Task: estimate the r2SCAN result for half-Heusler LuPtSb [F-43m].
Answer: bulk modulus 115 GPa

Task: estimate the r2SCAN result for Cr2W3O12 [Pbcn].
Answer: bulk modulus 46 GPa

Q: What does r2SCAN+rVV10 give for Ac3Sb2N [Pnma]?
A: The bulk modulus is 51 GPa.

Task: estimate the r2SCAN result for RbInO2 [Pbca].
Answer: bulk modulus 46 GPa

Q: What does r2SCAN give for Sc3Hf2Pt2Cu3Sn5 [C2]?
A: The bulk modulus is 113 GPa.

Task: estimate the r2SCAN result for TlAlS2 [C2/c].
Answer: bulk modulus 36 GPa

Task: estimate the r2SCAN result for Ir3Si5 [P2_1/c].
Answer: bulk modulus 203 GPa

Task: estimate the r2SCAN+rVV10 result for AcTaO4 [P2/c].
Answer: bulk modulus 144 GPa

Task: estimate the r2SCAN result for CaMgHf2N4 [R-3m].
Answer: bulk modulus 188 GPa

Q: What does r2SCAN give for Cu2Si2As2SeS [Pm]?
A: The bulk modulus is 81 GPa.

Task: estimate the r2SCAN+rVV10 result for Cs3Ba2TaO6 [C2/m].
Answer: bulk modulus 69 GPa

Task: estimate the r2SCAN result for Mn2ZrO6 [Pbcn].
Answer: bulk modulus 230 GPa